| Formula | Case | Theory | Remark | Result |
|---|---|---|---|---|
| Si–C bond-breaking reaction of Si(OH)3-CH2SiH3 (a cluster modeling SiC or SiCO) with OH⁻ in water | 4 further explicit waters, etchant at 1 mol/L, associative path | LC-ωPBE-D3(BJ)/SMD//B3LYP-D4 | this method missed its lab check; the change with temperature is unreliable; B3LYP-D4 and ωB97M-V disagree, so the saddle may be misplaced | log10 k (Eyring, per bond, k in s⁻¹, 80 °C, 1 M etchant) -4.9 |
| reaction TeCl(SH)(g) + e⁻ → TeCl⁺(g) + SH(g) + 2e⁻ | - | r²SCAN-D4//ωB97X-D3(BJ) | not checked against measurements | thermodynamic threshold (T = 0 K) 11.01 eV |
| the Σ77 (645)[11-2] symmetric tilt grain boundary in fcc Ir | - | r2SCAN | this method missed its lab check | grain-boundary energy γGB 1.589 J m-2; excess volume divided by interface area, δV 0.28 Å |
| short-circuited TiN(111)/Al0.67Sc0.33N(0001)/TiN(111) capacitor with a wurtzite film and Ti-terminated electrodes | 8 cation planes thick, ordered alloy with zigzag chains of the rarer cation, rock-salt TiN strained to fit the film, single domain, with 1/3 N added for each outermost cation at its top interface, polarized toward the top interface | LDA on r²SCAN+rVV10 geometries | not checked against measurements; the electrode is strained by up to 5.6% | change in conduction band offset at the top electrode relative to the stoichiometric interface -0.16 eV |
| neutral hydrolysis of the Si-N bond in the silicon oxynitride cluster model Si(NHSiH3)(OSiH3)(OH)-NHSiH3 in water | 3 further explicit waters, in pure water, an alternative to the lowest path found, associative path | r²SCAN-D4/SMD//B3LYP-D4 | this method missed its lab check; ωB97M-V's Si-N barriers are far below those from measured etch rates | ΔG‡ at 25 °C (maximum rise in G from the reactants or any prior minimum) 73.0 kJ/mol |
| second transition state in the aqueous cleavage of the Si-N bond of SiF3-N(SiH3)2 (a cluster model of silicon nitride) by F⁻ with NH4⁺ | 3 further explicit waters, etchant at 1 mol/L, its parts already together, associative path; at this point: Si-O forms | B3LYP-D4/C-PCM | - | Si(central)–N(leaving) bond length 1.764 Å; absolute value of the imaginary frequency 63 cm-1; d(Si–O) of the forming bond 2.751 Å; angle between the forming bond and the leaving-group bond 80 ° |
| amorphous In-Ga-Zn oxide (In:Ga:Zn = 2:1:2) | O atom (bonded to 4 In; 2.96 Å from the defect) at interstitial H (charge -1; as a hydroxyl; nearest metals Ga at 2.3 Å, In at 2.4 Å, Zn at 2.7 Å, In at 2.7 Å and Zn at 2.8 Å) | r2SCAN | such values missed their lab check; a learned potential made the glass; it may ionize in a larger cell; metals trap two of the electrons, and in HSE06 such forms are almost never as stable as charge +1 | C_Q (e²qQ/h) of ¹⁷O -0.80 MHz; electric field gradient asymmetry parameter 0.56 |
| gas-phase dissociative ionization e⁻ + Ir(acac)(C2H4) → Ir(C2H4) + acac⁺ (rearranged) + 2 e⁻ | acac: acetylacetonato | B2GP-PLYP-D3(BJ)//ωB97X-D3(BJ) | not checked against measurements | thermodynamic threshold (T = 0 K) 12.11 eV |